First-principles data

Mg2NiIn3 in Cmcm by r²SCAN => crystal density 5.82 g cm⁻³
Sc8MgAg2 in C2/m by r²SCAN => Sc 3d partial density of states at the Fermi level per eV per Sc atom 1.19, Ag 4d partial density of states at the Fermi level per eV per Ag atom 0.10